orthorhombic NiMnS4 (Imma, No. 74), nitrogen dopant on a sulfur site (N_S) (next to 2 Mn and 1 Ni), 12.5% N substitution | DFT (PBEsol) (remark: not the ground state) | density of states within about 0.4 eV of the Fermi energy: 0.447 states/eV per atom | spin polarization near EF: -8.12 % | total magnetic moment per cell: 3.83 μB
rhombohedral BiSc2Te (R-3m, No. 166) | DFT (r2SCAN) | density of states within about 0.4 eV of the Fermi energy: 0.589 states/eV per atom
orthorhombic Pd3Se (Cmcm, No. 63), nitrogen dopant on a selenium site (N_Se), substitution level 1/8 | hybrid DFT (HSE06) | density of states within about 0.4 eV of the Fermi energy: 0.334 states/eV per atom
γ′-Ni3Al (Pm-3m), Fe substituting for Al, 25% Fe | SCAN | density of states within about 0.4 eV of the Fermi energy: 0.536 states/eV per atom | spin polarization near EF: -50.55 % | total magnetic moment per cell: 8.075 μB | maximum local spin moment: 3.212 μB
HfCoAl (P31m), Ru substituting for Co (9-fold site), 1 in 9 | r2SCAN+rVV10 | density of states within about 0.4 eV of the Fermi energy: 0.655 states/eV per atom
Cu3Au-type Cu3Pd, tantalum dopant on a copper site (Ta_Cu), substitution level 1/24 | HSE12s | density of states within about 0.4 eV of the Fermi energy: 0.196 states/eV per atom
tetragonal Al2RuNiLa (P4/nmm, No. 129) | DFT (r2SCAN) | density of states within about 0.4 eV of the Fermi energy: 0.655 states/eV per atom
D0c AlPt3, palladium dopant on an aluminum site (Pd_Al), 25% Pd substitution | hybrid DFT (HSE06) | density of states within about 0.4 eV of the Fermi energy: 0.636 states/eV per atom
Ca2ZnSn (P4/mmm) | DFT (PBEsol) | density of states within about 0.4 eV of the Fermi energy: 0.433 states/eV per atom
cubic FeCaSrBaO6 (F-43m, No. 216), magnesium dopant on a calcium site (Mg_Ca), substitution level 1/4 | DFT (PBEsol) | density of states within about 0.4 eV of the Fermi energy: 0.496 states/eV per atom | spin polarization near EF: -38.27 % | total magnetic moment per cell: 16 μB | maximum local spin moment: 2.187 μB
orthorhombic AuPt3B4 (C222, No. 21) | MVS | density of states within about 0.4 eV of the Fermi energy: 0.272 states/eV per atom
monoclinic W2V9 (C2/m, No. 12) | vdW-DF3-opt2 | density of states within about 0.4 eV of the Fermi energy: 1.385 states/eV per atom